DFT results

Compound; Symmetry; System; Method; Result
ZrTi4Pt; Cmmm; -; DFT-r2SCAN; computed energy band gap 0.00 eV
Hf3ZrTi4As4; Amm2; -; DFT-r2SCAN; "calculated density 8.916 g/cc; average nearest-neighbor distance 2.697 angstrom; cell parameter a 5.311 angstrom; unit-cell parameter b 5.311 angstrom; c-axis length 14.76 angstrom; average distance d_avg from Zr to the 5 nearest atoms 2.766 angstrom"
TiHfSr2O6; C2/m, No. 12; neutral fluorine in an interstitial position, calculated in a cell of 30 atoms; DFT-PBEsol; "total spin magnetic moment of the cell 1 μ_B; largest single-site spin moment (m_max) 0.424 μ_B"
MoNbTa2B4; Amm2, No. 38; neutral hydrogen in an interstitial position, calculated in a cell of 24 atoms; DFT-r2SCAN; displacement d_max of the most displaced host atom 0.042 angstrom
Si2C (disilicon carbide); I-4m2, No. 119; (1 0 0) surface, d_slab = 9.7 Å; WC; near-Fermi-level density of states (DOS, window half-width ≈ 0.2 eV) 0.153 states/eV per atom
Sn2Pb2Se3Te; Pmmm, No. 47; gallium incorporated on the tin sublattice, site fraction 1/8; optPBE-vdW; computed gap between the highest occupied and lowest unoccupied levels 0.000 eV
MoN (molybdenum mononitride); P31c, No. 159; platinum incorporated on the molybdenum sublattice (site 1 of 2), site fraction 1/24; HSE03; near-Fermi-level density of states (DOS, window half-width ≈ 0.4 eV) 0.282 states/eV per atom
Cd2OSe; I-42d, No. 122; -; HSEsol; computed energy band gap 0.79 eV